Simulation summary

compound, system, method, remark, piezoelectric constant d31 [pm/V], piezoelectric constant d32 [pm/V], piezoelectric constant d15 [pm/V], piezoelectric constant d24 [pm/V]
polar o-ZrO₂ co-doped with cation-site V (6.25%) and anion-site N (3.12%), "stress-free, one Zr₃₀V₂O₆₂N₂ SQS, monodomain, 1 = long axis, 3 = polarization direction with fluorite as the nonpolar reference", r²SCAN+rVV10, not checked against measurements, -5.9, -3.4, -5.7, 9.2